crystal & symmetry & method & ρ [g/cm3] \\
\hline
Ce3MnGaS7 & P63 & r²SCAN & 4.73 \\
BaRh2BiSb & P2_1/m, #11 & r²SCAN & 9.28 \\